Ge$_3$As$_4$ [P-43m] was studied in PBEsol on HSE06 bands+SOC, where its electron mobility at 300 K (mean over directions) equals 560.0 cm²/(V s) and its hole mobility at 300 K (mean over directions) equals 69.32 cm²/(V s).

Al$_2$AsSb [P3m1] (under 1.5 GPa pressure) was studied in PBEsol on HSE06 bands+SOC, where its electron mobility at 300 K (mean over directions) equals 2961 cm²/(V s), its electron mobility at 300 K (in the basal plane) equals 3233 cm²/(V s), its electron mobility at 300 K (along c) equals 2417 cm²/(V s), its hole mobility at 300 K (mean over directions) equals 681.1 cm²/(V s), its hole mobility at 300 K (in the basal plane) equals 931.2 cm²/(V s) and its hole mobility at 300 K (along c) equals 180.8 cm²/(V s).

2H-tin disulfide (sheared by +3% between the [11-20] and [1-100] axes) was studied in PBEsol on HSE06 bands+SOC, where its electron mobility at 300 K (mean over directions) equals 74.15 cm²/(V s). As measured, unstrained SnS2 (P-3m1) has an electron mobility of 50 cm²/(V s) (single crystal).

Within PBEsol on HSE06 bands+SOC, Al$_2$GaScN$_4$ [Cmmm] (+2.4% axial strain in the [100] direction) is found to have an electron mobility at 300 K (mean over directions) of 191.6 cm²/(V s), an electron mobility at 300 K (along the stress) of 277.1 cm²/(V s), an electron mobility at 300 K (across the stress, on average) of 148.8 cm²/(V s), a hole mobility at 300 K (mean over directions) of 79.53 cm²/(V s), a hole mobility at 300 K (along the stress) of 39.23 cm²/(V s) and a hole mobility at 300 K (across the stress, on average) of 99.68 cm²/(V s).

gallium antimonide (sheared by +0.75% between the [110] and [001] axes) was studied in PBEsol on HSE06 bands+SOC, where its electron mobility at 300 K (mean over directions) equals 48690 cm²/(V s) and its hole mobility at 300 K (mean over directions) equals 1193 cm²/(V s). Measurements on unstrained GaSb (cubic, F-43m) find an electron mobility of 4000 cm²/(V s) (300 K). Measurements on unstrained GaSb (zincblende, F-43m) find a hole mobility of 1000 cm²/(V s) (300 K).

GeSiC$_2$ [P-4m2] (under 5 GPa pressure) was studied in PBEsol on HSE06 bands+SOC (remark: doubtful), where its electron mobility at 300 K (mean over directions) equals 1557 cm²/(V s), its electron mobility at 300 K (in the basal plane) equals 1173 cm²/(V s), its hole mobility at 300 K (mean over directions) equals 416.6 cm²/(V s), its hole mobility at 300 K (in the basal plane) equals 420.7 cm²/(V s) and its hole mobility at 300 K (along c) equals 408.3 cm²/(V s).

Al$_3$P$_2$As [I-4m2] (biaxial ε$_∥$ = +3%, (001) plane) was studied in PBEsol on HSE06 bands+SOC, where its electron mobility at 300 K (mean over directions) equals 544.2 cm²/(V s), its electron mobility at 300 K (in the strained plane, on average) equals 687.3 cm²/(V s), its electron mobility at 300 K (normal to the strained plane) equals 258.1 cm²/(V s), its hole mobility at 300 K (mean over directions) equals 350.6 cm²/(V s), its hole mobility at 300 K (in the strained plane, on average) equals 280.3 cm²/(V s) and its hole mobility at 300 K (normal to the strained plane) equals 491.1 cm²/(V s).

Within PBEsol on HSE06 bands+SOC, aluminum nitride [Fm-3m] (-1.6% axial strain in the [111] direction) is found to have an electron mobility at 300 K (mean over directions) of 637.3 cm²/(V s), an electron mobility at 300 K (along the stress) of 414.3 cm²/(V s), an electron mobility at 300 K (across the stress, on average) of 748.8 cm²/(V s), a hole mobility at 300 K (mean over directions) of 175.5 cm²/(V s), a hole mobility at 300 K (along the stress) of 401.5 cm²/(V s) and a hole mobility at 300 K (across the stress, on average) of 62.52 cm²/(V s). As measured, unstrained AlN (P63mc) has an electron mobility of 426 cm²/(V s) and a hole mobility of 14 cm²/(V s) (298 K).